First-principles data

compound	space group	case	theory	remark	result
alpha-Al2O3	R-3c	Ge on Al's site next to Hf on Al's site, charge +1, spin 1/2, about C3 symmetry, nucleus: Al with 6 O at 1.83 to 2.05 Å, 2.92 Å from the atom with the most spin, mean of 3 alike	DD-PBE0 on HSE06 geometries	this charge is never the stable one; the sign means little, as η is near 1	²⁷Al C$_{Q}$ 3.46 MHz
monoclinic ZrO$_{2}$	No. 14	pair made of lanthanum replacing zirconium and aluminum replacing zirconium, charge -1, spin 1/2, about C1 symmetry, nucleus: Al with 6 O at 1.86 to 2.16 Å, part of the defect, 1.88 Å from the atom with the most spin	HSE06	this charge is never the stable one	²⁷Al C$_{Q}$ -3.85 MHz; η 0.35; net spin within the atom's Voronoi cell -0.004 electrons; spin-up minus spin-down s occupation in the atom's PAW sphere -0.001 electrons; p-orbital spin population in the atom's PAW sphere -0.002 electrons; atomic d spin population ρ$_{d}$ (PAW sphere) -0.001 electrons
wurtzite AlN	P63mc	Ge on Al's site next to Li on Al's site, charge 0, spin 1/2, about Cs symmetry, nucleus: Al with 4 N at 1.89 to 1.90 Å, 2.82 Å from the atom with the most spin	HSE06	-	²⁷Al C$_{Q}$ 1.70 MHz; η 0.02; net spin within the atom's Voronoi cell -0.003 electrons; spin-up minus spin-down s occupation in the atom's PAW sphere 0.001 electrons; p-orbital spin population in the atom's PAW sphere -0.002 electrons; atomic d spin population ρ$_{d}$ (PAW sphere) -0.001 electrons
diamond-cubic Ge	Fd-3m	Al on Ge's site next to S on Ge's site, at the measured lattice, charge 0, spin 1/2, about C3v symmetry, nucleus: Al with 1 S at 2.41 Å and 3 Ge at 2.46 Å, part of the defect, 3.95 Å from the atom with the most spin	r2SCAN on HSE06 geometries	the cell is far too small for this state; sensitive to the k-mesh	²⁷Al C$_{Q}$ 12.2 MHz; net spin within the atom's Voronoi cell 0.013 electrons
hexagonal BN	-	pair made of boron on the nitrogen site and aluminum replacing boron, at the measured lattice, charge -1, spin 1/2, about Cs symmetry, nucleus: Al with 3 N at 1.77 to 2.05 Å and 1 B at 1.91 Å, part of the defect, 1.91 Å from the atom with the most spin	DD-PBE0 on HSE06 geometries	-	²⁷Al C$_{Q}$ 20.0 MHz; net spin within the atom's Voronoi cell 0.122 electrons